Simulation summary

With r²SCAN+rVV10, we obtain for the reaction O-H* + BCl3 → O-BCl2* + HCl (first ligand exchange) on Si(100)-(2×1):OH,H (1 OH + 1 H per dimer, all OH on one side of the row) (cell area 1.18 nm²) a change in the supercell dipole moment along the outward surface normal from the pre-reaction surface to the TS of -0.44 e Å, a transition-state Hirshfeld charge of the reacting oxygen atom of -0.17 e, a transition-state Hirshfeld charge of the reacting hydrogen atom of 0.11 e, a transition-state Hirshfeld charge of the reacting boron atom of 0.20 e, a transition-state Hirshfeld charge of the reacting chlorine atom of -0.19 e and a net change over the step in the simulation cell's out-of-plane dipole (positive outwards, initial surface to final surface, any gas-phase product removed) of -0.22 e Å.